First-principles data

tetragonal ordered W0.75Mo0.25O3 (No. 75), Va_O^0 (site 3 of 6), cell size N_atoms = 32
functional: PBEsol
computed maximum bandgap in the neighbourhood of the Fermi energy: 0.845 eV
computed occupied-unoccupied gap: 0.000 eV

monoclinic GaAlSbAs (No. 8)
functional: r2SCAN
electron effective mass: 0.15 mₑ